First-principles data

2H-MoSe2:V (P63/mmc, 12.5% Mo-site substitution, [V] = 2.0×10²¹ cm⁻³) (bulk layered crystal, periodic array of neutral dopants, at the undoped r2SCAN+rVV10 lattice, no spin-orbit coupling) was studied in TASK on r2SCAN+rVV10 geometries (remark: not checked against measurements), where its mean energy of the majority-spin V d level in the conduction band (above the valence band edge) equals 1.38 eV, its bottom of the majority-spin V d level in the conduction band (above the valence band edge) equals 0.860 eV, its top of the majority-spin V d level in the conduction band (above the valence band edge) equals 2.26 eV, its filling of the majority-spin V d level in the conduction band equals 0.0 % and its share on V of the majority-spin V d level in the conduction band equals 42 %.